CCSD(T)//ωB97X-D3(BJ) run on the gas-phase dissociation CClBr3 → CBr3 + Cl (remark: not checked against measurements) finished: D_0 = 2.89 eV
PBE0-D3(BJ)//ωB97X-D3(BJ) run on gas-phase dissociation GaCpMe → GaCp + CH3 (remark: not checked against measurements) finished: D_0 = 0.32 eV
r2SCAN-D4//ωB97X-D3(BJ) run on gas-phase dissociation SiH3(OtBu) → SiH2(OtBu) + H (remark: not checked against measurements) finished: D_0 = 3.71 eV
B2GP-PLYP-D3(BJ)//ωB97X-D3(BJ) run on the gas-phase dissociation CrO2Cl(NH2) → CrO2Cl + NH2 (remark: not checked against measurements; the double hybrid and the other functionals disagree; spin-contaminated) finished: D_0 = 6.10 eV